Si2H6(ads) on NbSi2(10-12) (Si-term., 7.8 CH3O/nm² preadsorbed), supercell area of 1.53 nm² by optB88-vdW//rev-vdW-DF2 (remark: the same calculation in rev-vdW-DF2 missed its lab check on clean surfaces; the surface itself rearranges; an adsorbed state may be short-lived; it may split as it lands) → surface binding energy of the adsorbate, E_b (negative if bound) -0.40 eV
Ru(acac)2(CO)2 adsorbed on Al-terminated RuAl(100) precovered with 1.9 CH3CH(CH2)CH3 per nm², 1.61 nm² cell, acac: acetylacetonate by r²SCAN+rVV10//rev-vdW-DF2 (remark: the same calculation in rev-vdW-DF2 missed its lab check on clean surfaces) → surface binding energy of the adsorbate, E_b (negative if bound) -4.42 eV, change in adsorbate binding energy from the clean surface (positive = weakened, negative = strengthened) 0.04 eV
GaEt3 adsorbed on amorphous Al2O3 with 7.2 F per nm², undissociated, 0.90 molecules/nm² by ωB97M-V//r²SCAN+rVV10 (remark: not checked against measurements; one small patch, and a learned potential made the glass; the surface is metastable, as it has a lower form; a bond of the surface opens) → adsorption energy, negative when adsorption is favourable -1.13 eV
H2O(ads) on (Al,Rh)-terminated RhAl(110) with AlCl(ads) already present at 3.0 nm⁻², supercell area of 1.01 nm² by RPBE//rev-vdW-DF2 (remark: the same calculation in rev-vdW-DF2 missed its lab check on clean surfaces; the search may have missed a lower arrangement of the layer) → surface binding energy of the adsorbate, E_b (negative if bound) -0.22 eV, change in adsorbate binding energy from the clean surface (positive = weakened, negative = strengthened) -0.05 eV
acetone adsorbed on bare monoclinic ZrO2(-111), undissociated, 0.75 molecules/nm² by rev-vdW-DF2//r²SCAN+rVV10 (remark: a bond of the surface opens) → adsorption energy, negative when adsorption is favourable -1.39 eV
SiMe3Cl adsorbed on fluorinated hexagonal La2O3(0001), with 15.0 F per nm², coverage 0.83 per nm², intact by rev-vdW-DF2//r²SCAN+rVV10 (remark: not checked against measurements; one of several forms of this termination; the surface is metastable, as it has a lower form) → adsorption energy, negative when adsorption is favourable -0.58 eV
Co(CO)3(NO) adsorbed on Al/Co-terminated CoAl(110) precovered with 4.4 CH3 per nm², 0.91 nm² cell by optB88-vdW//rev-vdW-DF2 (remark: the same calculation in rev-vdW-DF2 missed its lab check on clean surfaces; the layer rearranges into a higher form than its reference, and a lower one may exist) → surface binding energy of the adsorbate, E_b (negative if bound) -2.64 eV
acetic acid adsorbed on fluorinated bixbyite Y2O3(111), with 9.3 F per nm², undissociated, 0.52 molecules/nm² by r²SCAN+rVV10 (remark: not checked against measurements; one of several forms of this termination; at best metastable, as a reacted form is lower in r2SCAN+rVV10) → adsorption energy, negative when adsorption is favourable -1.21 eV
adsorbed H2O2 on Rh(111) with preadsorbed Cl at 6.0 atoms/nm², supercell area of 1.01 nm² by rev-vdW-DF2 (remark: this method missed its lab check on clean surfaces; an adsorbed state may be short-lived) → surface binding energy of the adsorbate, E_b (negative if bound) -0.65 eV, change in adsorbate binding energy from the clean surface (positive = weakened, negative = strengthened) -0.02 eV
clean monoclinic HfO2(-111) substrate after SiBr4 adsorption, undissociated, 0.76 molecules/nm² by ωB97M-V//r²SCAN+rVV10 (remark: not checked against measurements; at best metastable, as a reacted form is lower in r2SCAN+rVV10; a bond of the surface opens) → adsorption energy, negative when adsorption is favourable -1.34 eV
adsorbed SiHCl3 on the Ni/Si-terminated (111) surface of NiSi at a cyclopentadienyl precoverage of 1.9 nm⁻², supercell area of 1.54 nm² by RPBE//rev-vdW-DF2 (remark: the same calculation in rev-vdW-DF2 missed its lab check on clean surfaces) → surface binding energy of the adsorbate, E_b (negative if bound) 0.14 eV
TMGa on the bare GaSb(110) surface, undissociated, 0.63 molecules/nm² by HSE06-D3//r²SCAN+rVV10 (remark: the same calculation in r2SCAN+rVV10 missed its lab check; at best metastable, as a reacted form is lower in r2SCAN+rVV10) → adsorption energy, negative when adsorption is favourable -1.06 eV